Compound; Space group; Method; Remark; Result
NbRh3(100) deposited on cubic TaN(100); -; r²SCAN+rVV10; -; "interface separation energy 3.61 J/m2; shortest distance across the interface 2.34 Å; contact potential across the interface 1.58 eV"
P63/mmc Ti2AlC(0001) on Fm-3m BaO(100); -; r²SCAN+rVV10; -; "shortest distance across the interface 1.97 Å; interface dipole Δ 4.05 eV"
SnSe monolayer on an Au(100) electrode; -; r²SCAN+rVV10; -; "unrelaxed work of adhesion 1.03 J/m2; monolayer–substrate separation 2.57 Å; work function Φ of the contact 5.15 eV; sheet-induced vacuum level shift -0.827 eV"
P-3m1 HfSe2(0001) on Pbca ZnSb(001); -; r²SCAN+rVV10; -; "interface separation energy 0.274 J/m2; shortest distance across the interface 3.59 Å; interface dipole Δ 0.573 eV"
Ga1 O6 Y3; #36; r²SCAN; -; "crystal density 5.42 g cm⁻³; energy above the convex hull of competing phases 1 meV atom⁻¹; E_coh per atom 6.67 eV per atom"
Ru(0001) on Ca-ended CaZrO3(010) (orthorhombic perovskite structure); -; r²SCAN+rVV10; this method failed a lab check: a work of adhesion's change between two substrates; "work of interfacial separation per unit area 1.20 J/m2; metal–substrate work of adhesion Wa (not exceeding 2σ_metal) 1.20 J/m2; contact angle 129 °"
I4mm Pb2ZrTiO6(100) [perovskite (110)] on Fd-3m Ge(110), fit 2; -; r²SCAN+rVV10 with HSE06 band edges; -; valence band discontinuity ΔEv (positive if higher in Pb2ZrTiO6) -2.69 eV
Fm-3m Ag(100) on Pm-3m SrZrO3(100); -; r²SCAN+rVV10; -; "shortest distance across the interface 2.56 Å; interface dipole Δ 1.45 eV"
YZn(100) deposited on Mo2C(111); -; r²SCAN+rVV10; -; "interface separation energy 3.74 J/m2; shortest distance across the interface 2.05 Å; contact potential across the interface 0.245 eV"
In0.5625Ga0.4375As0.75P0.25–Al0.5In0.5As heterointerface on InP(001); -; HSE06 with spin–orbit coupling; -; "conduction band discontinuity ΔEc (positive if higher in Al0.5In0.5As) 0.419 eV; valence band discontinuity ΔEv (positive if higher in In0.5625Ga0.4375As0.75P0.25) 0.211 eV; calculated band gap Eg of In0.5625Ga0.4375As0.75P0.25 0.799 eV; calculated band gap Eg of Al0.5In0.5As 1.43 eV"
Fm-3m Au(111) on P63/mmc Li3As(0001); -; r²SCAN+rVV10 with HSE06 band edges; this method failed a lab check: a barrier's change between two metals on one substrate; "electron injection barrier 0.432 eV; hole injection barrier 0.650 eV"
Pmmn Cu3Ge(100) on P42/mnm TiO2(101); -; r²SCAN+rVV10; -; "shortest distance across the interface 1.96 Å; interface dipole Δ 0.171 eV"